Compound & Case & Theory & Remark & Log10 of the uptake rate on oxidised TiN over that on SiO2 (150 °C) & Log10 of the uptake rate on oxidised TiN over that on SiO2 (250 °C) \\
\hline
TiN(111) with a monolayer of O occupying the next N sites and an H:O ratio of 1:3 in that layer, versus amorphous SiO₂ with 4.1 OH per nm² & initial uptake of HfCl4 after the inhibitor (dimethylamino)trimethylsilane (100 Pa; a layer with a one-molecule gap in each cell wherever it stays), precursor at 10 Pa & transition-state theory on rev-vdW-DF2//r²SCAN+rVV10 (no better than guessing on published processes) & this method missed its lab check on sticking probabilities; first steps on ideal surfaces, not a film's selectivity; one patch of a glass that a learned potential made; the slab has a lower form; this approach missed its lab check on selectivity; uptake on SiO2 may be too high; uptake on oxidised TiN is rough & 3.1 & 3.4 \\